Computed values

## Li2CuF6 [Pnnm]
r2SCAN results
electron occupation of the 3d subshell per copper atom: 8.6
Cu 3d-band center vs. VBM (occupied states): -4.21 eV
electron occupation of the 2p subshell per fluorine atom: 5.6
F 2p-band center vs. VBM (occupied states): -2.06 eV

## Y3RhPd2In3 [P-62m]
r2SCAN results
average QTAIM charge of Y: 1.68 e
average QTAIM charge of Rh: -1.32 e
average QTAIM charge of Pd: -1.57 e
average QTAIM charge of In: -0.19 e

## InBr2Cl [C2]
HSE06 results
computed minimum direct band gap: 4.04 eV
bandgap calculated with spin–orbit coupling (SOC): 3.82 eV

## Sc3NiPd2Al3 [P-62m]
r2SCAN results
shear modulus μ: 31.4 GPa
modulus of elasticity in tension: 86.6 GPa
Poisson's ratio: 0.38
crystal density: 5.32 g cm⁻³
bulk modulus −V(∂P/∂V): 117 GPa
AU: 3.8

## C14H12S6 [C2/c]
HSE06 results
computed electronic band gap: 3.0 eV

## ThNi2Zn [R-3m]
r2SCAN results
real part of the dielectric constant at a wavelength of 633 nm: -4.1
optical dielectric constant (imaginary part, 633 nm): 24

## C16H16ClNO3S [P2_1]
r2SCAN+rVV10 results
me*: 16.00 m_e

## Mg6Cd2Ga [P-62m]
r2SCAN results
Bader volume averaged over Mg sites: 8.4 Å^3
Bader volume averaged over Cd sites: 46.4 Å^3
Bader volume averaged over Ga sites: 44.7 Å^3

## Ba3GdRe2O9 [P6_3/mmc]
r2SCAN results
electronic density of states N(EF) with SO coupling: 0.32 per eV per atom

## Y3TaPt12 [P4/mmm]
r2SCAN results
ħω_p: 3.40 eV
root-mean-square Fermi velocity: 4.23 ×10⁵ m/s
ρ0λ product: 20.8 ×10⁻¹⁶ Ω m²
lowest plasma frequency ωp: 3.37 eV
max. plasma freq.: 3.42 eV
resistivity–mean free path product along the best axis: 20.3 ×10⁻¹⁶ Ω m²

## C12H9ClMnN8 [P-1]
r2SCAN+rVV10 results
elastic tensor component C44: 8.4 GPa
elastic tensor component C55: 3.7 GPa
elastic tensor component C66: 4.3 GPa
elastic tensor component C14: 0.4 GPa
elastic tensor component C15: 1.1 GPa
elastic tensor component C16: -2.6 GPa

## La2MoO6 [I-42m]
r2SCAN results
Vzz at the La nucleus: -17.1 ×10²¹ V/m²
EFG asymmetry (La): 0.67
magnitude of the La quadrupole coupling constant: 85.1 MHz
max. NQR freq. (La): 17.4 MHz
Vzz at the Mo nucleus: -5.16 ×10²¹ V/m²
EFG asymmetry (Mo): 0.00

## Sc2Pd3Ge2 [C2/m]
r2SCAN results
DOS(EF): 0.38 per eV per atom

## PbReO4I [Pmn2_1]
r2SCAN results
electron occupation of the 6s subshell per lead atom: 1.9
Pb 6s-band center vs. VBM (occupied states): -6.71 eV
electron occupation of the 6p subshell per lead atom: 1.1
Pb 6p-band center vs. VBM (occupied states): -3.54 eV
electron occupation of the 5d subshell per rhenium atom: 3.9
Re 5d-band center vs. VBM (occupied states): -5.96 eV

## YScNi2Bi2 [Pm]
r2SCAN results
energy above hull (E_hull): 11 meV atom⁻¹
atomization energy per atom: 4.39 eV per atom
crystal density: 8.74 g cm⁻³
spin-orbit-corrected formation energy per atom: -0.677 eV per atom

## KNa2PuCl6 [R3]
r2SCAN+U results
electron occupation of the 3p subshell per potassium atom: 6.0
K 3p-band center vs. VBM (occupied states): -12.62 eV
electron occupation of the 6d subshell per plutonium atom: 1.8
electron occupation of the 5f subshell per plutonium atom: 5.2
Pu 5f-band center vs. VBM (occupied states): -0.54 eV
electron occupation of the 3p subshell per chlorine atom: 5.6

## CoRh4Ga5 [P4/mmm]
r2SCAN results
imaginary part of the interband dielectric function at 0.5 eV: 35
imaginary part of the interband dielectric function at 0.75 eV: 33
imaginary part of the interband dielectric function at 1 eV: 27
imaginary part of the interband dielectric function at 1.25 eV: 23
imaginary part of the interband dielectric function at 1.5 eV: 21
imaginary part of the interband dielectric function at 2 eV: 15

## LaMg9Rh2 [I41/amd]
r2SCAN results
worst-axis resistivity scaling figure of merit ρ0 × λ: 25.4 ×10⁻¹⁶ Ω m²

## BaAg2ThBr8 [P-1]
r2SCAN+rVV10 results
computed electronic band gap: 3.1 eV

## NaZn2AlTe4 [I-42m]
r2SCAN+rVV10 shifted to the HSE06 gap results
computed excess of the optical onset over the energy gap: 0.10 eV
E_onset (direct absorption, α = 10/μm): 3.14 eV
absorption coefficient at 589 nm from direct transitions: 0.00 per μm
limiting efficiency of a 0.5-micrometre-thick solar cell based on the direct absorption spectrum: 15.9 %

## K10PbHf3Mo12O48 [R-3]
r2SCAN shifted to the HSE06 gap results
E_onset (direct absorption, α = 1/μm): 4.14 eV
computed excess of the optical onset over the energy gap: 0.08 eV
E_onset (direct absorption, α = 10/μm): 4.66 eV
absorption coefficient at 589 nm from direct transitions: 0.00 per μm
limiting efficiency of a 0.5-micrometre-thick solar cell based on the direct absorption spectrum: 0.0 %

## Nb3CS3 [P2_1/m]
r2SCAN results
worst-axis resistivity scaling figure of merit ρ0 × λ: 111 ×10⁻¹⁶ Ω m²

## Na2SrThF8 [I-4m2]
r2SCAN results
valence-band hole effective mass within the ab plane: 4.8 m_e
hole eff. mass (c direction): 4.4 m_e

## Mg8Pt2In [C2/m]
r2SCAN results
optical reflectivity R at 450 nm: 78 %
optical reflectivity R at 550 nm: 78 %
optical reflectivity R at 633 nm: 77 %
optical reflectivity R at 650 nm: 78 %

## C12H12B2N4 [P21/c]
r2SCAN results
r²SCAN bandgap excluding SOC: 3.33 eV

## Na3SrB5O10 [P-1]
r2SCAN results
bulk elastic modulus: 56 GPa

## RbNiPuS3 [Cmcm]
r2SCAN results
saturation magnetisation μ_0M_s: 0.23 T

## Mg8InGa2 [C2/m]
r2SCAN results
Vzz at the In nucleus: -4.01 ×10²¹ V/m²
EFG asymmetry (In): 0.29
magnitude of the In quadrupole coupling constant: 74.8 MHz
max. NQR freq. (In): 12.4 MHz
Vzz at the Ga nucleus: 2.62 ×10²¹ V/m²
EFG asymmetry (Ga): 0.73

## CsTlHg2F8 [P2/m]
HSE06 results
computed minimum direct band gap: 4.24 eV
bandgap calculated with spin–orbit coupling (SOC): 3.50 eV
computed direct gap Eg,dir with spin-orbit coupling included: 4.14 eV

## C9H9NO2 [P-1]
r2SCAN+rVV10 results
bulk elastic modulus: 13 GPa

## CaPt2Zn [R-3m]
r2SCAN results
shear modulus μ: 58.0 GPa
modulus of elasticity in tension: 152 GPa
Poisson's ratio: 0.31
crystal density: 11.5 g cm⁻³
bulk modulus −V(∂P/∂V): 133 GPa
AU: 0.34

## Ti2Nb5Mo4 [C2/m]
r2SCAN results
imaginary part of the interband dielectric function at 3 eV: 19
imaginary part of the interband dielectric function at 5 eV: 17